crystal & space group & theory & shear modulus (Hill average) [GPa] & Young's modulus (Hill average) [GPa] & highest zone-centre vibration of the computed cell [cm⁻¹] & energy of mixing from LiAl5O8 and CuAl5O8 in the Pmna structure [meV/atom] \\
\hline
LiCuAl10O16 & P2/m, #10 & MACE-MPA-0 (machine-learned potential) & 103.0 & 264.7 & 779.7 & -0.896 \\